Within r²SCAN on HSE06 geometries, a hydrogen–hydrogen defect pair (H_i–H_i) in monoclinic zirconia (charge -1, spin 1/2, about C1 symmetry, nucleus: Zr with 7 O at 2.08 to 2.26 Å, 3.24 Å from the atom with the most spin) (remark: not checked against measurements; this charge is never the stable one) is found to have a quadrupole coupling eQVzz/h of ⁹¹Zr of -13.7 MHz.